Calculated properties

At the r2SCAN+rVV10 level, the removal of one surface atom as SiBr2(g) on silicon (100) surface, initially bare with p(2×2) buckled dimers, after adsorption of 5.1 × 10¹⁴ HBr molecules/cm² (1.18 nm² surface cell) (remark: not checked against measurements; a rebuilt layer, which a real surface needn't reach; an upper bound) shows a ΔE_removal at the most favorable site found, with any ligands drawn from the surface of 3.61 eV.